crystal, system, method, remark, "energy of adsorption, negative when adsorption is favorable [eV]"
SiH4 adsorbed on amorphous SiO2 with 2.1 OSiMe3 and 2.1 OH per nm², "molecular adsorption, coverage 0.69 nm⁻²", CCSD(T)-corrected RPA+rSE//r2SCAN+rVV10, "not checked against measurements; distant slab atoms move, so it may depend on the cell's size; one small patch, and a learned potential made the glass; the surface is metastable, as it has a lower form", -0.31